DFT results

O_i point defect near the interface of a-Al₂O₃ on a-In₃GaZn₂O₈ (d = 1.4 Å from interface 2 (a-Al₂O₃ side), Al_1O_2 neighbour shell at q = +2, Al_3In_1 at q = -2) was studied in r²SCAN (remark: one site in one model; a metastable level in HSE06; the glass itself may hold the carrier; includes a wider rearrangement of the stack; the same calculation in HSE06 missed its lab check), where its transition level above valence band of amorphous In3GaZn2O8 (-1/-2) equals 0.49 eV.